Simulation summary

Measurements on MgTi2O4 (spinel, Fd-3m) find a density of 4.05 g/cm³ (pycnometry). MgTi2O4 (I41/a) was studied in r2SCAN+U, where its density ρ equals 3.88 g/cm^3 and its energy above the convex hull of competing phases equals -12 meV per atom. Within GGA-PBEsol, a (102)-oriented surface of ZrMo₇ (P4/mmm, tetragonal) is found to have a specific surface energy of 3.08 J/m².